DFT results

According to r²SCAN molecular dynamics, one impact of a neutral 5 eV F atom on initially clean buckled-dimer Si(100)-p(2×2) with 13.5 F atoms added per nm² (incident along the normal, aimed at a point 0.1 Å from the highest Si atom, on a line that passes 1.30 Å from F 0.8 Å above the top and 1.50 Å from F 0.6 Å above the top, slab at 0 K, depths below the host's highest atom, negative above it) (remark: the total energy wasn't well conserved; one trajectory, not a mean) has a potential energy change at 1.2 fs of -0.34 eV, a potential energy change at 9.8 fs of -0.40 eV, a potential energy change at 18.3 fs of -0.11 eV, a potential energy change at 28.9 fs of 0.55 eV, a potential energy change at 30.4 fs of 0.50 eV and a potential energy change at 41.3 fs of -0.60 eV.
At the DFT-r2SCAN level, an In atom (with a share of the trapped electrons; neighbours O at 2.18, 2.19, 2.22 and 2.41 Å; nearest metal Zn at 2.59 Å; 2.67 Å from the defect) at interstitial H (charge -1; as a hydroxyl; nearest metals Zn at 2.4 Å, Zn at 2.4 Å, Ga at 2.6 Å, In at 2.7 Å and Ga at 3.0 Å) in a-InGaZnO (In:Ga:Zn = 1:3:6) (remark: such values missed their lab check, which had only other elements; a learned potential made the glass; metals trap two of the electrons, and in HSE06 such forms are almost never as stable as charge +1; includes a lasting rearrangement of the glass) shows a C_Q(¹¹⁵In) of -376 MHz and a quadrupolar asymmetry of 0.29.
According to rev-vdW-DF2, an interstitial hydrogen impurity just beneath the (100) face of molybdenum (the most weakly bound atom of an adsorbed layer of 15.1 H atoms/nm² (12 per cell), with the others left on the surface, most stable site up to 2.15 Å deep) has a max. host atom displacement (combined effect of all H in the cell) of 0.38 Å and a H-induced host strain energy (supercell total for all H atoms) of 1.17 eV.
According to transition-state theory with Eckart tunneling on PBE0-D3(BJ)//ωB97X-D3(BJ), the gas-phase ligand exchange SnHCl + SiH4 → SnH2 + SiH3Cl (remark: not checked against measurements) has a base-10 logarithm of the limiting high-pressure rate constant k_∞ in cm³ molecule⁻¹ s⁻¹ at 100 °C of -21.2, a base-10 logarithm of the limiting high-pressure rate constant k_∞ in cm³ molecule⁻¹ s⁻¹ at 200 °C of -19.5, a base-10 logarithm of the limiting high-pressure rate constant k_∞ in cm³ molecule⁻¹ s⁻¹ at 300 °C of -18.3 and a base-10 logarithm of the limiting high-pressure rate constant k_∞ in cm³ molecule⁻¹ s⁻¹ at 400 °C of -17.4.
At the rev-vdW-DF2//r²SCAN+rVV10 level, the reaction 1/2 Cl2(g) → Cl(surface) on Cl-adsorbed diamond(100) (θ = 7.9 Cl/nm², clean starting surface: 2×1, symmetric dimers) (1.01 nm² cell) (remark: r2SCAN+rVV10 missed its lab check on metals; r2SCAN+rVV10's magnetism here may be an artefact) shows an avg. reaction energy, zero to current coverage of -2.03 eV and an avg. reaction energy, initial coverage 4.0 nm⁻², final coverage as stated of -1.92 eV.
According to HSE06 on r²SCAN geometries, an O atom (bonded to 1 Ga and 2 Zn; to 2 Ga and 2 Zn without the defect; 2.65 Å from the defect) at an O vacancy (charge +2; the missing O was bonded to 2 Ga and 1 Zn; nearest metals Ga at 1.9 Å, Zn at 2.3 Å, Ga at 2.6 Å, Zn at 3.2 Å and Zn at 3.2 Å) in amorphous In-Ga-Zn oxide (In:Ga:Zn = 1:2:1) (remark: such values missed their lab check; a learned potential made the glass; the sign means little, as η is near 1) has a C_Q (e²qQ/h) of ¹⁷O of -4.54 MHz.
According to HSE06 on r²SCAN geometries, an H atom (neighbours Zn at 1.73 Å (which has 3 O), In at 2.11 Å (6 O), In at 2.24 Å (4 O); nearest O at 2.51 and 2.61 Å) at interstitial H (charge -1; as H on metal; nearest metals Zn at 1.7 Å, In at 2.1 Å, In at 2.2 Å, In at 3.0 Å and In at 3.0 Å) in amorphous ternary oxide containing indium and zinc in a mole ratio of 2 to 1 (remark: such values missed their lab check, which had only other elements; a learned potential made the glass; usually not the lowest form at this charge) has a C_Q (e²qQ/h) of ²H of 0.029 MHz and a quadrupolar asymmetry of 0.74.
At the DFT-r2SCAN level, B on Ga's site next to Fe on Ga's site in wurtzite GaN (P63mc) (net spin 5 μB at charge 0 and 4 μB at charge -1) (remark: such barriers missed their lab check, and real ones can be far lower) shows a classical activation energy for electron capture at charge 0, from the CC diagram of 0.10 eV, an electron capture barrier from Marcus theory (initial charge state 0) of 0.10 eV, a classical hole capture barrier at charge -1 from the configuration coordinate diagram of 1.90 eV and an E_b (Marcus), hole capture, q = -1 of 1.82 eV.
At the PBEsol with a finer k-mesh on r²SCAN+rVV10 geometries level, (0001)-oriented wurtzite Al0.67Sc0.33N between shorted (110)-oriented molybdenum electrodes (8 cation planes thick, ordered alloy with zigzag chains of the rarer cation, bcc Mo strained to fit the film, abrupt single-domain model, with Hf in place of all the outermost cations at its top interface, polarized toward the top interface) (remark: the same calculation in HSE06 missed its lab check) shows an electron barrier height for polarization directed away from the interface of 0.66 eV, a Schottky barrier for electrons Φ_Bn (P toward the contact) of 0.76 eV, a hole barrier Φ_h at the interface with negative bound polarization charge of 2.08 eV and a hole barrier height for polarization directed toward the interface of 1.98 eV.
At the DFT-HSE06 level, N on O's site next to Na on Mg's site in MgO (Fm-3m) (in its lowest form at each charge) (remark: the supercell may bias an open shell's anisotropy; not checked against measurements) shows a thermodynamic transition level ε(0/-1) relative to the valence band maximum at a hydrostatic volumetric strain of -1.5% of 1.618 eV, a thermodynamic transition level ε(0/-1) relative to the valence band maximum at a hydrostatic volumetric strain of +1.5% of 1.610 eV, an ε(0/-1) − E_VBM at -2% (001) biaxial strain, lowest-energy orientation of 1.577 eV, an ε(0/-1) − E_VBM at +2% (001) biaxial strain, lowest-energy orientation of 1.583 eV, a Fermi level above E_V at which the stable charge state changes between 0 and -1, for the lowest-energy defect orientation at -1% strain under uniaxial stress along [110] of 1.611 eV and a Fermi level above E_V at which the stable charge state changes between 0 and -1, for the lowest-energy defect orientation at +1% strain under uniaxial stress along [110] of 1.603 eV.
At the harmonic transition-state theory on r²SCAN+rVV10//rev-vdW-DF2 level, Al(CH2CHCH2)(CH3)2(ads) → Al(CH2CHCH2)(CH3)(ads) + CH3(ads) on NiAl(100) with Al termination (remark: the same calculation in rev-vdW-DF2 missed its lab check on barriers) shows a log10(k_1/s⁻¹), forward step, T = 200 °C of 9.9, a log10(k_1/s⁻¹), forward step, T = 300 °C of 10.4, a log10(k_1/s⁻¹), forward step, T = 400 °C of 10.8, a lg(k_rev/s⁻¹) at 300 °C, site-normalised, unit coverages of 7.1 and a reactive sticking coefficient at 300 °C (log10) of 0.0.
According to r²SCAN+rVV10, one triplet O2 molecule in amorphous Ga2O3 (at one cell's bottleneck, centred 2 Å from the nearest atom of the undisturbed glass, closest contact O to Ga 2.14 Å, at the transition state) (remark: a learned potential made the glass; bonds of the glass change; the search can miss sites where the gas takes an electron or reacts; the gas only turns or shifts at the saddle; a lower path may be missing) has a q_Bader(molecule) of -0.21 e, a fraction of the free-molecule spin retained on the molecule of 0.87, a bond distance within the molecule of 1.240 Å, a maximum atomic displacement of the glass of 1.57 Å and a glass-network distortion energy ΔE_dist of 2.68 eV.
According to DFT-r2SCAN, an H atom (neighbours Ga at 1.60 Å (which has 4 O); nearest O at 2.42 and 2.57 Å; H at 1.53 Å) at two interstitial H from a split H2 (charge 0; as one H on metal and a hydroxyl; the metals nearest to either H are Ga at 1.6 Å, Ga at 2.4 Å, Ga at 2.5 Å, Zn at 2.8 Å and Ga at 3.0 Å) in amorphous ternary oxide containing gallium and zinc in a mole ratio of 5 to 1 (remark: such values missed their lab check, which had only other elements; a learned potential made the glass) has a C_Q (e²qQ/h) of ²H of 0.066 MHz and a quadrupolar asymmetry of 0.14.
According to optB88-vdW//rev-vdW-DF2, the elementary step CH3C* + O* → CH2C* + OH* on Ir(100) (remark: not checked against measurements) has an energy change of the surface reaction, each species adsorbed on its own of 0.12 eV.
At the ωB97M-V/SMD//B3LYP-D4 with no outer waters level, the aqueous [Sr(C5H7O2)(OH)(H2O)5] complex (distorted dodecahedral, singlet, ligand bound by 2 carbonyl O; ligand, in any protonation state: acetylacetonate) shows a lowest Wiberg bond order from Sr to the ligand's carbonyl O of 0.05, a highest Wiberg bond order from Sr to the ligand's carbonyl O of 0.07, a WBI(Sr–OH) of 0.06, a lowest Sr–O(H2O) WBI of 0.03 and a highest Wiberg bond index (WBI) between Sr and a coordinated water molecule of 0.05.
At the DFT-HSE06 level, the magnesium-hydrogen pair (Mg_Hf–H_i) in HfZrO4 (#7) (polar orthorhombic phase, Hf and Zr in alternate (001) planes, charge 0, spin 1/2, about C1 symmetry, nucleus: Zr with 7 O at 2.02 to 2.28 Å, 2.27 Å from the atom with the most spin) (remark: this charge is never the stable one; the isotropic part lacks core polarization) shows a ⁹¹Zr dipolar hyperfine term T (A∥ = a_iso + 2T) of 0.24 MHz.